| compound | space group | case | functional | remark | result |
|---|---|---|---|---|---|
| Ta₂WPtSi₂Ge₂ | Pm | - | DFT-PBE | - | V/N 15.9 Å^3/atom |
| LiBC₅ | Amm2 | (0 1 0) facet, 7.6 Å thick film | PET-OMAD-S (machine-learned potential) | - | surface energy σ 3.58 J/m2 |
| r-boron nitride | - | atomically thin sheet, 3L | vdW-DF2 | - | cleavage energy 0.44 J/m2 |
| aluminum arsenide | - | slab model of the (001) surface, roughly 8 Å in thickness, outermost Al sites occupied by Ga | DFT-PBEsol | - | avg. NN distance rNN 2.612 angstrom; separation of the outermost nuclei along the surface normal 5.348 angstrom; first-neighbor distance from a substitutional site to the film's host atoms 2.594 angstrom |
| orthorhombic nickel germanide | Pnma | (0 1 0) facet, 7.0 Å thick film | DFT-PBEsol | doubtful: it includes the strain energy of another functional's geometry | surface energy σ 1.67 J/m2 |
| NbNiSi | P4₂/mmc | (1 0 1) facet, 6.6 Å thick film | DFT-PBE | - | electron work function 3.49 eV |
| NbCo₂ | Fd-3m | neutral missing cobalt atom, 24-atom simulation cell | DFT-PBEsol | - | density of states within about 0.4 eV of the Fermi energy 1.525 states/eV per atom |
| Nb₅V₂ | C2/m | (1 0 0) facet, 9.3 Å thick film | DFT-r2SCAN | - | density of states within about 0.2 eV of the Fermi energy 1.103 states/eV per atom |
| Co₁₀Ag₃Pd | Pm | - | DFT-PBE | - | ρ 9.410 g/cm3; avg. NN distance rNN 2.490 angstrom; cell parameter a 4.561 angstrom; lattice constant b 2.634 angstrom; lattice constant c 15.06 angstrom; β angle of the conventional unit cell 95.96 ° |
| TaSSe | P63mc | sheet, 2 layers | DFT (LDA) | doubtful | electron work function 5.96 eV |
| Ti₃C₂Ge MAX phase | - | titanium-site zirconium (6-fold site), 1 out of 24 | DFT-PBEsol | - | substitution energy E_sub 0.55 eV |
| Mg3Li2Au | P-3m1 | (10-10) surface, 8.0 Å film | DFT-PBE | - | density of states within about 0.2 eV of the Fermi energy 0.410 states/eV per atom |